L10 NiFe (space group P4/mmm) was studied in HISS (remark: doubtful: it includes the strain energy of another functional's geometry), where its energy difference ΔE with respect to the P42/mmc phase equals 34.25 meV atom⁻¹.
PtS (space group F-43m) was studied in PET-OMat-S (machine-learned potential), where its energy difference ΔE with respect to the P42/mmc phase equals 445.2 meV atom⁻¹.